Calculated properties

Within HSE06-D3(BJ)//r2SCAN+rVV10 with a CCSD(T) cluster correction, the reaction O-H* + (O)2MoCl3* → (O)3MoCl2* + HCl (later ligand exchange; following O-H* + MoCl5 → O-MoCl4* + HCl and then O-H* + O-MoCl4* → (O)2MoCl3* + HCl; the grafted Mo is bonded to two O of the surface) on a-SiO2 surface, OH coverage 4.1 nm⁻² (lateral cell area of 1.45 nm²) (remark: not checked against measurements; one patch of a glass that a learned potential made) is found to have a reaction energy (to the separated products) of 0.95 eV, a reaction energy (to the adsorbed products, before desorption) of 0.87 eV and a desorption energy of the gaseous product of 0.08 eV.

Within r2SCAN+rVV10//rev-vdW-DF2, the elementary step CH3CHCH* + * → CH3CCH* + H* on Ru(10-11) (remark: not checked against measurements) is found to have a reaction energy (each species adsorbed separately) of -0.76 eV.

Within optB88-vdW//r2SCAN+rVV10, the reaction [C3H7O]* + MoO2Cl2 → Cl* + [C3H7O]MoO2Cl at a full inhibitor layer of isopropanol (bound by iPrOH + OH* → C3H7O* + H2O; 3.6 per nm²), less one molecule per cell, on amorphous Al2O3 with 7.2×10¹⁴ OH/cm² (slab cell with a surface area of 1.11 nm²) (remark: not checked against measurements; one patch of a glass that a learned potential made; the slab has a lower form) is found to have a reaction energy (from the separated reactants to the adsorbed products) of -0.81 eV and a reaction energy (from the separated reactants to the separated products) of -0.02 eV.

Within rev-vdW-DF2, the reaction Al(C2H5)2(Cp)* → Al(C2H5)2* + (Cp)* on Al/Co-terminated CoAl(110) (remark: this method puts whole depositions too far uphill) is found to have a reaction energy (each species adsorbed separately) of 0.27 eV.

CH2CHC(a) → CHCHC(a) + H(a) on the Al-terminated (001) face of θ-CuAl2 was studied in RPBE//rev-vdW-DF2 (remark: not checked against measurements), where its reaction energy (each species adsorbed separately) equals 0.54 eV.

CH3NC(CH2)NCH3* ⟶ CH3NC(CH2)NCH2* + H* at the Si-terminated (011) facet of RhSi (MnP structure type, lattice constants b < a < c) was studied in rev-vdW-DF2 (remark: not checked against measurements), where its reaction energy (each species adsorbed separately) equals 0.46 eV.

the reaction P2* → 2 P* on Mo(110) was studied in optB88-vdW//rev-vdW-DF2 (remark: not checked against measurements), where its reaction energy (each species adsorbed separately) equals -1.40 eV.

Within RPBE//rev-vdW-DF2, the reaction Al(N(CH3)2)(C2H5)2* → Al(N(CH3)2)(C2H5)* + C2H5* on Al/Sc-terminated Al3Sc(111) (remark: this method puts whole depositions too far uphill) is found to have a reaction energy (each species adsorbed separately) of -0.23 eV.

Within RPBE//rev-vdW-DF2, the reaction C2H6* → 2 CH3* on Si-terminated C54-TiSi2(111) (remark: not checked against measurements) is found to have a reaction energy (each species adsorbed separately) of 0.37 eV.

The reaction BCl3 → BCl2* + Cl* (opening one of the surface's Si-Si bonds) on Si(100)-(2×1), with one H on each dimer atom (1.18 nm² cell) was studied in r2SCAN+rVV10 (remark: not checked against measurements), where its reaction energy (from the separated reactants to the adsorbed products, with the surface annealed) equals -0.18 eV.

Ir(C2H4)* dissociation into Ir* and C2H4* on Si-terminated IrSi(011) (b < a < c setting) was studied in rev-vdW-DF2 (remark: this method puts whole depositions too far uphill), where its reaction energy (each species adsorbed separately) equals 0.64 eV.

The reaction O-H* + MoCl5 → O-MoCl4* + HCl at a full inhibitor layer of butylphosphonic acid (bound by BuPO3H2 + OH* → PC4H10O3* + H2O; 5.6 per nm²), less one molecule per cell, on Cu2O(100) with 5.6×10¹⁴ cm⁻² bridging OH (copper native oxide model) (slab cell with a surface area of 1.43 nm²) was studied in HSE06-D3(BJ)//r2SCAN+rVV10 (remark: not checked against measurements; a surface atom is drawn up, over an unknown barrier; the reference layer relaxed to a lower form), where its reaction energy (from the separated reactants to the separated products) equals 0.81 eV.